Simulation summary

Fm-3m RbF(100) on P42/mnm MgH2(100) by r2SCAN+rVV10 with HSE06 band edges => barrier height for holes going from the film to the substrate -3.12 eV, barrier height for electrons going from the substrate to the film -0.26 eV